Computed values

Calculations on Zr₅Cs₄O₁₂ (P3̄m1) with r2SCAN+rVV10 yield a formation energy per atom of -3.15 eV atom⁻¹.